Q: What does r2SCAN meta-GGA give for platinum at an interstitial site in zinc blende boron nitride?
A: The nearest-neighbour Pt–B distance, charge state +2 is 1.89 Å.